Computed values

According to r2SCAN meta-GGA, FeSi2 in Fm-3m has a magnetic moment per atom of 0.00 μB/atom.
At the the study of a defect (r²SCAN+rVV10, against HSE06's band edges) level, a H interstitial defect (H_i) in Sr3In2P4 in Pnnm shows a defect formation energy (DFE) with EF at the center of the band gap, under defect-favoring growth conditions of 1.03 eV.
According to r²SCAN with spin-orbit coupling, Sc2Te3 in Fddd has a band gap calculated with r2SCAN including spin-orbit coupling of 0.00 eV.
At the r²SCAN+rVV10 level, the (100) surface plane of cubic antiperovskite Ca3AuN shows a specific surface energy of 0.81 J m-2.
According to r2SCAN meta-GGA, the (10-2) surface of Gd4O4(BO3)Cl in P21/c has a specific surface energy of 0.73 J m-2.
According to r²SCAN+rVV10, La2ZnAs4 in I-4m2 has a magnetic moment per atom of 0.00 μB/atom.
According to r2SCAN meta-GGA, the (100) surface plane of Ti4CN3 in Pm-3m has a specific surface energy of 1.52 J m-2.
At the r2SCAN meta-GGA level, Li4Mn3Fe3Nb2O16 in P1 shows a formation energy from the elements of -2.23 eV per atom.
At the r²SCAN+U level, Cs2MnF4 in I4/mmm shows a V/N of 19.8 Å3/atom.
According to the study of doping limits (r²SCAN+rVV10, against HSE06's band edges), BaGa2I6 in R3 has an n-type Fermi-level pinning position below the conduction band edge of 1.75 eV.
At the r2SCAN meta-GGA level, the (110) surface plane of CdIn2SnP4 in I-42m shows a specific surface energy of 0.72 J m-2.
At the r2SCAN meta-GGA level, the (170) surface plane of LaNi2Si in Cmcm (nonmagnetic calculation) shows a specific surface energy of 1.34 J m-2.
At the an optimally tuned hybrid with spin-orbit coupling level, BeCdGe2As4 in I-4 shows a calculated energy band gap of 0.88 eV.
At the r2SCAN meta-GGA level, Fe2CoGa4 in C2/m shows a calculated energy band gap of 0.00 eV.
According to HSE06 hybrid DFT, ordered Ta0.5Nb0.5O2 in C2/m has a calculated direct gap Eg^dir of 0.71 eV.
According to HSE06 hybrid DFT, Tl5Hg2I4Br5 in I4/mcm has a calculated energy band gap of 2.80 eV.